First-principles data

Within DFT-PBEsol, a single manganese adatom at the B-type step edge, with its triangular microfacet, on aluminum (111) (remark: the same calculation in r2SCAN+rVV10 missed its lab check on metal adatoms; the adatom is metastable, as it's lower once it enters or rearranges the surface) is found to have an adsorption energy of the adatom attached to the step from the lower terrace, free-atom reference (negative = bound) of -3.543 eV.

Within r²SCAN+rVV10, a single Ir adatom at an A step (with a square microfacet) of Pd(111) (remark: this method missed its lab check on metal adatoms; the adatom is metastable, as it's lower once it enters or rearranges the surface; functionals disagree on its spin; the slab's magnetism may be an artefact) is found to have an adsorption energy of the adatom attached to the step from the lower terrace, free-atom reference (negative = bound) of -5.764 eV.

a single Sb adatom at a B step (with a triangular microfacet) of Ir(111) was studied in DFT-PBEsol (remark: not checked against measurements), where its adsorption energy of the adatom attached to the step from the lower terrace, free-atom reference (negative = bound) equals -5.693 eV.

Within r²SCAN+rVV10, the Sn monomer at an A step (square microfacet) on Hf(0001) (remark: this method missed its lab check on metal adatoms; the program warned about an electronic state; the slab's magnetism may be an artefact) is found to have an adsorption energy of the adatom attached to the step from the lower terrace, free-atom reference (negative = bound) of -5.098 eV.

Within DFT-PBEsol, a single platinum adatom at the B-type step edge, with its triangular microfacet, on ruthenium (0001) (remark: the same calculation in r2SCAN+rVV10 missed its lab check on metal adatoms) is found to have an adsorption energy of the adatom attached to the step from the lower terrace, free-atom reference (negative = bound) of -6.666 eV.

Within DFT-PBEsol, a single Cr adatom at a close-packed step on the Ag(100) surface (remark: the same calculation in r2SCAN+rVV10 missed its lab check on metal adatoms) is found to have an adsorption energy of the adatom attached to the step from the lower terrace, free-atom reference (negative = bound) of -2.726 eV.